First-principles data

NaSrLaZn3O6 (P212121) by r2SCAN -> r2SCAN phonon thermal conductivity in the a direction at room temperature from Boltzmann transport theory 2.51 W m⁻¹ K⁻¹, b-axis lattice thermal conductivity at room temperature from the Boltzmann transport equation with r2SCAN 2.34 W m⁻¹ K⁻¹, lattice thermal conductivity κ$_L$ in the c direction at room temperature from the phonon BTE with the r2SCAN functional 1.99 W m⁻¹ K⁻¹, phonon MFP at 50% of cumulative κ$_L$ at room temperature from the Boltzmann transport equation with r2SCAN 24.5 nm, direction-averaged phonon thermal conductivity of the isotopically pure crystal at room temperature from the Boltzmann transport equation with r2SCAN 2.30 W m⁻¹ K⁻¹, four-phonon (4ph) share of scattering among the phonons responsible for heat transport at room temperature from the Peierls–Boltzmann equation in r2SCAN 9.8 %
YB (No. 63) by r2SCAN+rVV10 -> net magnetization 0.00 μB/atom